Relaxed structures from a DFT study of interstitial O near the interface of amorphous Al2O3 on bixbyite In2O3(001)

They can include metastable forms and reference structures, such as a clean host or a free molecule. Learned potentials proposed many of the starting structures, and made any amorphous part.

A periodic cell (Al44In48O139), relaxed in r2SCAN:
231
Lattice="10.1571 0 0 0 10.1571 0 0 0 26.5713" pbc="T T T"
O 9.595 3.237 0.005
O 6.469 4.077 0.064
O 1.96 4.485 0.253
O 3.899 9.479 0.331
In 2.737 7.737 0.926
In 0.328 9.709 0.995
In 7.806 2.788 1.07
In 0.107 4.962 1.097
In 7.631 7.77 1.144
In 5.285 0.588 1.244
In 2.668 2.777 1.265
In 5.359 5.453 1.263
O 8.985 1.063 1.699
O 1.221 6.445 2.125
O 6.318 9.104 2.14
O 4.222 4.04 2.22
O 0.156 1.294 2.347
O 4.043 6.8 2.356
O 1.817 9.084 2.401
O 8.755 4.107 2.511
O 6.819 6.349 2.522
O 9.117 8.678 2.469
O 3.646 1.352 2.55
O 6.485 1.768 2.618
O 1.426 3.739 2.739
In 7.801 0.123 3.336
In 2.708 5.293 3.34
In 0.509 7.768 3.644
In 5.532 7.778 3.681
In 4.918 2.699 3.769
In 10.069 2.824 3.823
In 2.648 0.169 3.981
In 7.799 5.247 4.071
O 8.759 1.317 4.813
O 6.457 3.7 4.833
O 9.123 6.83 4.81
O 4.015 8.744 4.769
O 1.395 1.748 4.909
O 3.688 4.165 4.929
O 1.748 6.386 4.897
O 6.8 9.207 4.872
O 6.332 6.46 5.244
O 1.256 9.14 5.203
O 4.118 1.35 5.279
O 9.199 4.087 5.328
In 0.164 0.519 6.224
In 7.766 2.701 6.232
In 2.685 7.808 6.229
In 7.77 7.797 6.224
In 5.229 9.981 6.221
In 2.729 2.719 6.269
In 5.238 4.923 6.26
In 0.178 5.633 6.255
O 6.342 1.375 7.194
O 1.286 4.076 7.219
O 4.109 6.461 7.211
O 9.196 9.142 7.182
O 1.726 1.296 7.614
O 9.122 1.745 7.628
O 6.809 4.139 7.571
O 8.74 6.388 7.573
O 6.419 8.766 7.634
O 3.649 9.227 7.56
O 4.043 3.686 7.702
O 1.351 6.853 7.668
In 7.763 0.181 8.413
In 2.691 5.264 8.453
In 0.508 2.718 8.771
In 5.584 2.717 8.799
In 4.873 7.811 8.768
In 9.955 7.807 8.783
In 2.681 0.178 9.13
In 7.779 5.26 9.106
O 6.423 6.838 9.847
O 4.023 1.745 9.944
O 9.121 3.671 9.874
O 1.334 8.773 9.909
O 8.727 9.229 9.949
O 6.802 1.292 9.955
O 1.721 4.141 9.997
O 3.642 6.399 9.979
O 6.379 4.077 10.32
O 9.2 6.447 10.345
O 4.094 9.163 10.333
O 1.251 1.378 10.377
In 5.198 0.543 11.344
In 7.792 2.72 11.295
In 0.144 4.886 11.315
In 5.254 5.617 11.293
In 2.686 7.831 11.318
In 7.731 7.803 11.294
In 0.124 10.009 11.328
In 2.683 2.69 11.362
O 4.145 4.042 12.178
O 6.286 9.141 12.245
O 1.238 6.438 12.348
O 9.178 1.378 12.393
O 6.425 1.823 12.649
O 8.756 4.128 12.649
O 6.805 6.375 12.617
O 4.031 6.882 12.696
O 9.098 8.775 12.658
O 1.683 9.195 12.68
O 1.358 3.656 12.765
O 3.625 1.308 12.856
In 7.672 0.136 13.449
In 2.735 5.277 13.389
In 0.401 7.74 13.815
In 4.923 2.741 13.873
In 9.993 2.734 13.934
In 5.517 7.75 13.945
In 7.869 5.314 14.162
In 2.567 0.066 14.299
O 3.814 4.249 14.821
O 8.916 6.986 14.884
O 6.979 8.962 14.902
O 4.158 9.035 15.014
O 1.063 1.411 15.091
O 6.715 3.569 15.096
O 8.681 1.125 15.215
O 5.802 1.234 15.212
O 2.129 6.29 15.249
O 9.336 4.167 15.347
O 6.101 6.144 15.263
O 1.107 8.902 15.46
Al 7.251 1.998 15.797
Al 8.001 8.074 15.966
Al 4.781 0.129 16.102
Al 10.136 0.172 16.105
O 3.346 1.161 16.273
Al 6.029 4.739 16.269
Al 3.053 4.928 16.291
O 1.598 3.868 16.424
Al 1.917 2.087 16.735
Al 0.054 4.775 16.733
Al 1.677 7.311 16.671
O 9.137 9.061 16.94
O 4.631 4.086 17.126
O 0.117 6.506 17.209
O 7.466 4.868 17.4
O 7.064 7.594 17.37
O 0.631 1.074 17.539
O 7.303 2.051 17.563
O 2.857 6.124 17.64
O 5.578 9.884 17.595
O 1.467 8.502 18.035
O 9.764 3.93 18.325
Al 8.001 3.463 18.42
Al 7.591 6.31 18.413
Al 9.87 8.122 18.372
O 2.453 2.767 18.472
Al 4.173 3.189 18.564
Al 5.854 8.284 18.588
Al 6.519 0.799 18.722
O 4.143 7.988 18.994
Al 0.759 0.69 19.276
O 5.018 1.804 19.386
Al 1.094 3.574 19.359
Al 3.362 6.212 19.401
O 6.205 6.58 19.406
Al 2.599 8.707 19.367
O 8.902 6.939 19.46
O 6.821 9.393 19.609
O 9.744 9.52 19.62
O 6.927 3.895 19.724
O 4.283 4.553 19.661
O 2.462 0.261 19.768
O 7.726 1.435 20.044
O 0.302 2.175 20.168
O 1.878 4.864 20.261
O 2.104 7.311 20.308
Al 5.94 5.299 20.601
Al 8.238 9.815 20.669
Al 3.936 1.002 20.776
Al 6.483 2.551 20.916
O 4.29 6.251 21.219
Al 8.565 6.767 21.263
Al 3.686 4.23 21.425
O 3.099 2.464 21.512
Al 9.251 2.25 21.55
Al 1.657 6.149 21.644
O 5.54 1.203 21.736
O 7.308 5.659 21.738
O 5.443 3.929 21.789
O 7.898 8.355 21.805
O 3.736 9.484 21.773
O 9.167 0.524 22.022
O 10.049 6.102 22.009
O 7.751 2.931 22.107
Al 3.99 7.71 22.195
O 0.139 3.377 22.485
O 2.487 4.66 22.698
Al 1.815 2.84 22.807
O 1.489 0.961 22.943
O 2.406 7.329 22.869
Al 6.934 4.221 23.085
Al 2.935 10.148 23.201
Al 6.947 8.277 23.35
Al -0.001 0.072 23.407
Al 9.947 4.93 23.403
Al 5.744 1.171 23.482
O 5.22 7.731 23.489
O 0.115 8.563 23.949
O 6.909 10.004 23.992
O 4.113 0.921 24.118
O 6.159 2.724 24.159
O 8.427 4.641 24.178
O 6.119 5.382 24.162
O 7.952 7.332 24.421
Al 1.764 7.697 24.538
O 1.627 3.141 24.587
O 0.846 5.864 24.561
O 2.509 9.339 24.654
O 9.485 1.049 24.789
Al 4.829 6.355 24.878
Al 2.307 4.835 25.128
O 4.086 4.584 25.252
Al 7.476 5.764 25.274
Al 7.929 0.339 25.4
Al 9.447 7.727 25.366
Al 5.238 3.276 25.547
O 3.146 6.82 25.464
Al 0.459 2.241 25.586
Al 3.242 0.479 25.738
O 6.012 6.741 26.285
O 0.892 8.018 26.302
O 8.62 9.105 26.283
O 4.21 2.028 26.436
O 1.609 1.141 26.477
O 6.919 1.187 26.503
O 8.787 6.317 26.55

A periodic cell (Al44In48O139, charge +2), relaxed in HSE06:
231
Lattice="10.1571 0 0 0 10.1571 0 0 0 26.5713" pbc="T T T"
O 8.825 6.404 0
O 9.724 3.15 0.058
O 2.191 4.503 0.093
O 3.909 9.338 0.337
O 6.281 3.843 0.693
In 0.276 4.882 1.048
In 2.589 7.785 1.052
In 0.241 9.838 1.108
In 2.808 2.796 1.185
In 5.249 0.495 1.343
In 8.05 2.613 1.279
In 5.222 5.573 1.32
In 7.722 7.749 1.272
O 1.224 6.413 2.142
O 6.353 9.071 2.142
O 9.376 1.21 2.167
O 4.194 4.063 2.271
O 3.969 6.852 2.395
O 8.836 4.154 2.497
O 6.781 6.345 2.524
O 9.133 8.68 2.524
O 1.723 9.175 2.455
O 3.68 1.337 2.559
O 6.539 1.665 2.635
O 1.416 3.629 2.593
In 7.865 0.121 3.421
In 2.665 5.215 3.391
In 0.514 7.753 3.719
In 5.551 7.779 3.743
In 4.953 2.687 3.791
In 10.059 2.716 3.753
In 2.691 0.173 4.05
In 7.823 5.224 4.072
O 6.484 3.683 4.819
O 9.119 6.812 4.812
O 4.026 8.744 4.78
O 8.799 1.303 4.891
O 1.401 1.732 4.857
O 3.692 4.134 4.935
O 1.744 6.366 4.895
O 6.813 9.188 4.881
O 6.354 6.437 5.241
O 1.282 9.13 5.231
O 4.135 1.347 5.284
O 9.244 4.051 5.274
In 0.188 0.512 6.271
In 2.731 2.714 6.285
In 7.809 2.716 6.267
In 5.254 4.914 6.276
In 0.174 5.596 6.275
In 2.699 7.794 6.26
In 7.78 7.78 6.258
In 5.249 9.989 6.258
O 6.371 1.383 7.188
O 1.303 4.063 7.226
O 4.123 6.457 7.206
O 9.205 9.132 7.184
O 1.746 1.298 7.599
O 6.829 4.146 7.563
O 8.757 6.372 7.569
O 6.43 8.769 7.634
O 3.665 9.228 7.56
O 9.15 1.744 7.656
O 4.062 3.688 7.693
O 1.357 6.832 7.658
In 7.779 0.186 8.425
In 2.709 5.263 8.466
In 0.52 2.727 8.796
In 5.601 2.725 8.806
In 4.884 7.816 8.78
In 9.974 7.806 8.79
In 2.699 0.189 9.137
In 7.79 5.268 9.121
O 6.438 6.844 9.838
O 6.817 1.313 9.939
O 4.034 1.76 9.944
O 9.137 3.693 9.882
O 1.35 8.786 9.894
O 8.748 9.232 9.938
O 1.729 4.152 10
O 3.658 6.412 9.973
O 6.386 4.091 10.313
O 9.215 6.458 10.336
O 4.102 9.178 10.325
O 1.272 1.39 10.365
In 5.213 0.56 11.329
In 7.809 2.743 11.292
In 0.163 4.912 11.324
In 5.271 5.636 11.296
In 7.742 7.816 11.287
In 2.694 7.85 11.314
In 0.133 10.027 11.313
In 2.692 2.712 11.365
O 4.145 4.075 12.19
O 6.304 9.166 12.215
O 9.197 1.404 12.379
O 1.256 6.461 12.354
O 6.435 1.837 12.617
O 6.819 6.391 12.6
O 9.105 8.799 12.637
O 8.784 4.151 12.651
O 4.04 6.91 12.686
O 1.684 9.221 12.661
O 1.391 3.69 12.785
O 3.626 1.352 12.853
In 7.689 0.163 13.416
In 2.759 5.315 13.408
In 4.939 2.784 13.823
In 0.395 7.77 13.792
In 10.005 2.764 13.926
In 5.518 7.794 13.915
In 7.893 5.341 14.159
In 2.545 0.105 14.272
O 3.978 4.409 14.853
O 8.932 7.005 14.88
O 6.972 9.003 14.856
O 6.721 3.614 15.029
O 4.154 9.113 14.978
O 1.054 1.435 15.094
O 8.671 1.149 15.191
O 5.79 1.32 15.181
O 6.16 6.225 15.248
O 2.096 6.292 15.253
O 9.352 4.172 15.367
O 1.1 8.923 15.437
Al 7.258 2.053 15.763
Al 7.956 8.078 15.915
Al 4.758 0.226 16.045
Al 10.114 0.187 16.088
Al 5.914 4.755 16.144
O 3.329 1.228 16.293
Al 3.073 4.993 16.3
O 1.637 3.912 16.443
Al 1.679 7.361 16.646
Al 1.884 2.116 16.745
Al 0.075 4.799 16.74
O 9.097 9.059 16.898
O 4.606 4.114 17.162
O 0.153 6.522 17.247
O 7.387 4.894 17.327
O 6.991 7.66 17.34
O 0.588 1.098 17.533
O 7.314 2.108 17.535
O 5.599 10.008 17.517
O 3.009 6.266 17.592
O 1.396 8.559 17.996
Al 7.373 6.31 18.343
Al 9.796 8.102 18.306
Al 7.968 3.546 18.364
O 9.75 3.976 18.351
O 2.386 2.792 18.522
Al 5.824 8.461 18.452
Al 4.106 3.22 18.57
Al 6.523 0.875 18.674
O 4.157 8.226 18.963
O 5.875 6.486 19.226
Al 0.699 0.686 19.257
Al 3.781 6.411 19.27
Al 2.537 8.735 19.291
O 4.993 1.849 19.382
Al 1.04 3.563 19.435
O 8.687 6.928 19.403
O 6.799 9.431 19.551
O 9.699 9.491 19.609
O 6.881 3.944 19.687
O 4.149 4.568 19.699
O 2.393 0.259 19.779
O 7.688 1.447 20.019
O 2.176 7.237 20.131
O 0.239 2.153 20.194
O 1.746 4.684 20.616
Al 5.83 5.257 20.578
Al 8.196 9.847 20.62
Al 3.878 0.996 20.739
Al 6.432 2.545 20.84
O 4.32 6.298 21.207
Al 8.401 6.776 21.192
Al 1.482 6.274 21.422
O 3.038 2.402 21.529
Al 3.545 4.207 21.451
Al 9.226 2.262 21.571
O 5.507 1.162 21.678
O 5.37 3.878 21.752
O 7.105 5.743 21.759
O 7.843 8.383 21.774
O 3.69 9.456 21.774
O 9.907 6.133 21.912
O 9.098 0.533 22.029
O 7.725 3.003 22.011
Al 3.91 7.699 22.153
O 0.106 3.358 22.597
O 2.276 7.274 22.735
Al 1.815 2.781 22.872
O 1.445 0.898 22.98
Al 6.772 4.127 23.028
O 2.708 4.46 23.024
Al 2.899 10.111 23.193
Al 9.799 4.963 23.319
Al 6.957 8.316 23.317
Al 10.099 0.052 23.388
Al 5.685 1.102 23.398
O 5.223 7.751 23.459
O 8.184 4.805 24.036
O 0.052 8.55 23.968
O 6.875 9.996 24.003
O 4.1 0.838 24.128
O 6.245 2.597 24.072
O 5.451 5.099 24.212
O 0.763 5.782 24.473
O 7.849 7.373 24.489
Al 1.693 7.588 24.466
O 2.561 9.185 24.61
O 1.692 2.985 24.652
O 9.471 1.033 24.791
Al 4.831 6.682 24.85
Al 2.343 4.768 24.86
O 4.651 4.332 25.177
O 3.129 6.569 25.213
Al 7.893 0.403 25.37
Al 7.533 5.803 25.397
Al 9.404 7.828 25.43
Al 0.514 2.136 25.596
Al 3.251 0.343 25.739
Al 5.699 2.83 25.732
O 7.15 4.104 26.109
O 5.996 6.641 26.228
O 0.896 8.026 26.304
O 6.899 1.4 26.413
O 8.577 9.215 26.358
O 1.63 1.036 26.532
O 4.289 1.865 26.458

A periodic cell (Al44In48O139, charge +2), relaxed in HSE06:
231
Lattice="10.1571 0 0 0 10.1571 0 0 0 26.5713" pbc="T T T"
O 9.833 3.203 0.121
O 6.042 3.836 0.364
O 3.89 9.293 0.37
In 10.1 4.972 1.147
In 2.593 7.767 1.062
In 0.189 9.776 1.089
In 8 2.564 1.2
In 7.601 7.701 1.178
In 5.301 0.452 1.326
In 2.743 2.606 1.324
In 5.198 5.504 1.353
O 9.357 1.182 2.141
O 1.193 6.338 2.072
O 6.328 9.026 2.178
O 4.172 3.971 2.325
O 3.921 6.783 2.422
O 1.353 3.634 2.502
O 8.728 4.079 2.537
O 6.754 6.287 2.542
O 9.075 8.607 2.485
O 1.674 9.127 2.456
O 3.699 1.224 2.61
O 6.534 1.661 2.649
In 7.849 0.073 3.404
In 2.647 5.164 3.389
In 10.013 2.663 3.729
In 0.467 7.723 3.699
In 4.952 2.631 3.825
In 5.535 7.736 3.755
In 2.67 0.11 4.078
In 7.772 5.196 4.115
O 1.383 1.713 4.823
O 9.093 6.779 4.814
O 4.007 8.696 4.793
O 8.778 1.259 4.886
O 6.453 3.651 4.862
O 1.704 6.339 4.858
O 6.795 9.16 4.891
O 3.656 4.102 4.956
O 1.25 9.093 5.232
O 4.108 1.31 5.313
O 9.229 4.014 5.267
O 6.327 6.41 5.269
In 0.166 0.487 6.267
In 2.706 2.687 6.291
In 7.795 2.684 6.278
In 5.225 4.88 6.297
In 0.152 5.565 6.271
In 2.676 7.756 6.258
In 7.763 7.761 6.267
In 5.237 9.957 6.271
O 6.357 1.356 7.197
O 1.282 4.039 7.228
O 4.098 6.43 7.212
O 9.189 9.11 7.189
O 1.724 1.269 7.59
O 6.817 4.122 7.576
O 8.743 6.35 7.569
O 1.337 6.803 7.647
O 6.415 8.745 7.647
O 3.644 9.197 7.56
O 9.137 1.72 7.657
O 4.042 3.66 7.707
In 7.764 0.165 8.435
In 2.693 5.241 8.472
In 0.505 2.706 8.798
In 5.591 2.708 8.816
In 4.868 7.794 8.787
In 9.965 7.788 8.791
In 2.69 0.171 9.134
In 7.778 5.253 9.126
O 6.429 6.832 9.845
O 6.809 1.299 9.947
O 4.024 1.741 9.945
O 9.128 3.68 9.881
O 1.342 8.769 9.89
O 8.742 9.218 9.941
O 1.716 4.134 9.999
O 3.645 6.396 9.976
O 6.379 4.08 10.32
O 9.206 6.445 10.336
O 4.097 9.165 10.325
O 1.267 1.375 10.36
In 5.204 0.55 11.337
In 7.804 2.735 11.297
In 0.156 4.902 11.323
In 5.267 5.629 11.303
In 2.691 7.841 11.315
In 7.738 7.809 11.293
In 0.13 10.016 11.315
In 2.688 2.7 11.365
O 4.14 4.066 12.182
O 6.303 9.162 12.221
O 1.251 6.455 12.348
O 9.195 1.399 12.377
O 6.43 1.836 12.621
O 6.818 6.388 12.607
O 9.106 8.794 12.639
O 8.778 4.147 12.652
O 4.042 6.906 12.688
O 1.691 9.22 12.656
O 1.384 3.682 12.774
O 3.633 1.346 12.853
In 7.689 0.168 13.419
In 2.752 5.306 13.397
In 4.943 2.787 13.833
In 0.405 7.769 13.793
In 10.003 2.766 13.928
In 5.519 7.793 13.924
In 7.9 5.347 14.162
In 2.558 0.104 14.272
O 3.955 4.391 14.835
O 8.939 7.013 14.881
O 6.979 9.01 14.857
O 6.738 3.624 15.049
O 4.17 9.12 14.991
O 1.072 1.449 15.084
O 8.686 1.166 15.193
O 5.811 1.33 15.186
O 2.106 6.307 15.238
O 6.16 6.227 15.256
O 9.371 4.194 15.362
O 1.116 8.938 15.422
Al 7.274 2.063 15.78
Al 7.979 8.102 15.912
Al 4.778 0.239 16.052
Al 10.137 0.205 16.08
Al 5.958 4.769 16.174
O 3.347 1.239 16.284
Al 3.093 5.008 16.288
O 1.654 3.932 16.445
Al 1.71 7.378 16.635
Al 1.906 2.135 16.736
Al 0.095 4.822 16.733
O 9.123 9.08 16.888
O 4.627 4.121 17.148
O 0.183 6.545 17.238
O 7.411 4.92 17.348
O 7.016 7.691 17.337
O 0.61 1.118 17.521
O 5.636 10.054 17.526
O 7.343 2.133 17.557
O 3.051 6.294 17.567
O 1.425 8.591 17.969
O 9.768 4.005 18.343
Al 7.408 6.349 18.346
Al 9.83 8.127 18.295
Al 7.993 3.575 18.386
Al 5.862 8.504 18.45
O 2.413 2.804 18.513
Al 4.129 3.239 18.564
Al 6.546 0.92 18.703
O 4.192 8.265 18.937
Al 0.721 0.706 19.244
O 5.911 6.519 19.223
Al 3.82 6.451 19.254
Al 2.569 8.767 19.26
O 5.016 1.876 19.399
Al 1.055 3.575 19.416
O 8.728 6.966 19.391
O 6.83 9.477 19.56
O 9.724 9.513 19.599
O 6.915 3.959 19.72
O 4.191 4.599 19.679
O 2.416 0.283 19.764
O 7.72 1.494 20.08
O 2.207 7.264 20.083
O 0.24 2.167 20.162
O 1.784 4.718 20.551
Al 5.864 5.306 20.591
Al 8.234 9.861 20.633
Al 3.895 1.012 20.743
Al 6.427 2.596 20.901
O 4.357 6.367 21.18
Al 8.463 6.811 21.184
Al 3.56 4.214 21.39
Al 1.532 6.304 21.377
Al 9.169 2.276 21.52
O 3.04 2.42 21.511
O 5.502 1.218 21.72
O 7.186 5.76 21.724
O 5.372 3.954 21.777
O 7.878 8.405 21.774
O 3.702 9.513 21.775
O 9.971 6.169 21.888
O 9.136 0.552 22.028
O 7.681 2.983 22.121
Al 3.947 7.75 22.158
O 0.111 3.388 22.473
O 2.299 7.318 22.693
Al 1.779 2.8 22.817
O 2.687 4.5 22.921
O 1.464 0.946 23.022
Al 6.816 4.268 23.076
Al 2.933 0.014 23.202
Al 9.871 4.971 23.273
Al 6.977 8.335 23.316
Al 10.113 0.082 23.402
Al 5.718 1.164 23.441
O 5.234 7.832 23.456
O 8.348 4.759 24.048
O 0.081 8.575 23.964
O 6.91 10.039 23.992
O 4.115 0.887 24.174
O 6.091 2.705 24.184
O 5.948 5.328 24.288
Al 1.732 7.62 24.432
O 0.809 5.835 24.454
O 7.869 7.386 24.488
O 1.574 3.12 24.6
O 2.582 9.21 24.592
Al 2.361 4.857 24.664
O 9.472 1.052 24.818
Al 4.939 6.651 24.824
O 3.188 6.573 25.102
Al 7.463 5.735 25.289
Al 7.914 0.355 25.396
Al 9.432 7.779 25.398
O 3.856 4.162 25.497
Al 0.514 2.174 25.587
Al 5.181 2.92 25.633
Al 3.234 0.287 25.77
O 0.94 8.004 26.28
O 8.62 9.158 26.344
O 5.964 6.736 26.356
O 1.615 1.048 26.528
O 6.933 1.229 26.517
O 4.205 1.742 26.54
O 7.348 4.226 26.469
O 2.848 4.35 26.548
O 8.831 6.384 26.543

A periodic cell (Al44In48O139, charge +1, net moment 1 μB), relaxed in HSE06:
231
Lattice="10.1571 0 0 0 10.1571 0 0 0 26.5713" pbc="T T T"
O 9.733 3.107 0.08
O 2.14 4.513 0.15
O 3.885 9.314 0.365
O 6.301 3.81 0.748
In 0.208 4.894 1.017
In 2.579 7.755 1.05
In 0.209 9.786 1.094
In 2.771 2.766 1.192
In 5.156 5.524 1.243
In 7.639 7.68 1.195
In 5.244 0.467 1.345
In 8.042 2.572 1.266
O 6.333 9.036 2.142
O 9.359 1.163 2.174
O 1.186 6.385 2.15
O 4.168 4.026 2.274
O 3.935 6.803 2.389
O 8.818 4.119 2.498
O 6.727 6.295 2.518
O 9.082 8.611 2.489
O 1.689 9.141 2.46
O 3.66 1.303 2.573
O 1.392 3.592 2.61
O 6.524 1.625 2.653
In 7.848 0.063 3.399
In 2.634 5.181 3.372
In 10.034 2.679 3.74
In 0.474 7.72 3.699
In 5.529 7.728 3.715
In 4.932 2.655 3.779
In 2.667 0.137 4.04
In 7.789 5.193 4.046
O 6.458 3.65 4.824
O 9.094 6.776 4.815
O 4.011 8.705 4.773
O 8.774 1.258 4.889
O 1.376 1.695 4.863
O 3.668 4.106 4.937
O 1.72 6.332 4.894
O 6.793 9.148 4.88
O 6.332 6.404 5.247
O 1.258 9.092 5.23
O 4.114 1.314 5.291
O 9.216 4.018 5.271
In 7.758 7.746 6.246
In 2.68 7.758 6.243
In 5.235 9.952 6.24
In 0.167 0.48 6.26
In 2.712 2.683 6.273
In 7.79 2.68 6.25
In 5.233 4.879 6.264
In 0.154 5.564 6.259
O 6.354 1.348 7.189
O 1.284 4.034 7.224
O 4.105 6.425 7.206
O 9.186 9.102 7.186
O 1.728 1.268 7.601
O 6.813 4.113 7.565
O 8.742 6.346 7.571
O 6.415 8.739 7.636
O 3.649 9.193 7.555
O 9.132 1.715 7.656
O 4.044 3.657 7.695
O 1.341 6.802 7.656
In 7.763 0.157 8.418
In 2.694 5.237 8.456
In 0.507 2.699 8.786
In 5.591 2.699 8.797
In 4.869 7.786 8.77
In 9.962 7.78 8.781
In 2.691 0.162 9.127
In 7.777 5.242 9.113
O 6.426 6.823 9.843
O 6.808 1.289 9.942
O 4.027 1.733 9.942
O 9.129 3.67 9.882
O 1.339 8.76 9.893
O 8.737 9.21 9.938
O 1.719 4.128 9.996
O 3.645 6.387 9.973
O 6.38 4.069 10.313
O 9.204 6.435 10.338
O 4.096 9.155 10.322
O 1.266 1.366 10.363
In 5.206 0.539 11.328
In 7.802 2.722 11.289
In 0.155 4.89 11.317
In 5.264 5.617 11.293
In 2.691 7.828 11.31
In 7.736 7.796 11.286
In 0.128 10.004 11.307
In 2.688 2.691 11.357
O 4.141 4.054 12.179
O 6.301 9.149 12.22
O 9.192 1.385 12.378
O 1.25 6.441 12.353
O 6.43 1.823 12.62
O 6.814 6.376 12.609
O 9.105 8.78 12.636
O 8.776 4.132 12.654
O 4.039 6.89 12.689
O 1.688 9.205 12.657
O 1.38 3.667 12.77
O 3.628 1.332 12.851
In 7.688 0.149 13.416
In 2.75 5.289 13.399
In 4.938 2.769 13.832
In 0.404 7.759 13.793
In 10.003 2.75 13.928
In 5.52 7.77 13.925
In 7.895 5.328 14.163
In 2.553 0.09 14.272
O 3.92 4.339 14.833
O 8.939 6.994 14.879
O 6.984 8.982 14.856
O 4.167 9.101 14.983
O 1.069 1.436 15.093
O 6.736 3.601 15.055
O 8.684 1.142 15.19
O 5.804 1.303 15.182
O 2.125 6.294 15.248
O 6.144 6.189 15.258
O 9.371 4.172 15.367
O 1.111 8.926 15.423
Al 7.268 2.035 15.774
Al 7.989 8.084 15.917
Al 4.771 0.213 16.053
Al 10.14 0.191 16.089
Al 5.986 4.744 16.205
O 3.341 1.214 16.295
Al 3.096 4.979 16.294
O 1.65 3.911 16.449
Al 1.71 7.343 16.652
Al 1.906 2.121 16.753
Al 0.089 4.792 16.75
O 9.126 9.066 16.895
O 4.634 4.105 17.157
O 0.177 6.519 17.239
O 7.035 7.649 17.336
O 7.445 4.889 17.354
O 0.609 1.104 17.536
O 7.334 2.104 17.542
O 5.634 9.999 17.513
O 3.037 6.253 17.588
O 1.43 8.56 17.977
Al 9.832 8.119 18.309
Al 8.007 3.522 18.397
O 9.784 3.978 18.369
Al 7.436 6.317 18.36
O 2.411 2.805 18.527
Al 5.864 8.449 18.452
Al 4.135 3.225 18.585
Al 6.528 0.878 18.692
O 4.187 8.226 18.939
O 5.92 6.49 19.21
Al 0.724 0.705 19.267
Al 3.81 6.416 19.276
Al 2.572 8.747 19.275
O 4.998 1.832 19.373
O 8.748 6.953 19.403
Al 1.08 3.575 19.465
O 6.828 9.43 19.552
O 9.728 9.508 19.603
O 6.903 3.931 19.694
O 4.186 4.576 19.706
O 2.416 0.267 19.765
O 7.699 1.453 20.024
O 2.201 7.243 20.099
O 0.26 2.167 20.203
O 1.801 4.698 20.639
Al 5.879 5.276 20.584
Al 8.226 9.865 20.627
Al 3.91 0.997 20.751
Al 6.483 2.564 20.889
O 4.375 6.341 21.186
Al 8.475 6.805 21.203
Al 1.533 6.302 21.412
O 3.072 2.403 21.526
Al 3.602 4.197 21.475
Al 9.289 2.281 21.626
O 5.534 1.188 21.696
O 7.2 5.744 21.698
O 5.421 3.914 21.765
O 7.881 8.404 21.773
O 3.709 9.477 21.758
O 9.977 6.153 21.917
O 9.147 0.541 22.029
O 7.769 3.002 22.058
Al 3.968 7.724 22.162
O 0.202 3.365 22.598
O 2.331 7.285 22.716
Al 1.892 2.772 22.918
O 1.479 0.894 22.989
Al 6.838 4.209 23.064
O 2.822 4.42 23.072
Al 2.924 10.094 23.203
Al 9.916 4.969 23.335
Al 6.973 8.344 23.314
Al 10.133 0.036 23.399
Al 5.693 1.143 23.428
O 5.231 7.834 23.461
O 8.347 4.756 24.047
O 0.087 8.53 23.961
O 6.902 10.033 23.988
O 4.108 0.831 24.14
O 6.169 2.664 24.101
O 5.934 5.356 24.183
O 0.878 5.786 24.47
O 7.873 7.388 24.462
Al 1.742 7.55 24.465
O 2.568 9.174 24.616
O 1.737 2.97 24.692
O 9.489 1.023 24.787
Al 4.929 6.636 24.822
Al 2.485 4.745 24.931
O 3.209 6.578 25.199
Al 7.462 5.761 25.276
Al 7.907 0.397 25.375
Al 9.412 7.791 25.412
Al 0.529 2.122 25.604
O 4.394 4.299 25.572
Al 3.247 0.318 25.758
Al 5.626 2.885 25.763
O 7.155 4.066 26.148
O 6.017 6.721 26.301
O 0.903 7.994 26.304
O 8.589 9.194 26.342
O 6.893 1.367 26.422
O 1.62 1.006 26.547
O 4.273 1.811 26.493
O 8.815 6.361 26.522
